Simulation summary

PBEsol gives rhombohedral LaAuO₂ in R3̄m (10 GPa) (remark: doubtful) an extraordinary minus ordinary refractive index of -0.095. PBEsol predicts that rhombohedral potassium metaniobate in R3m (4 GPa) (remark: doubtful) has an extraordinary minus ordinary refractive index of -0.065. As measured, KNbO3 (orthorhombic, Amm2) at ambient pressure has a size of the birefringence of 0.1323 (single crystal, at 1064 nm).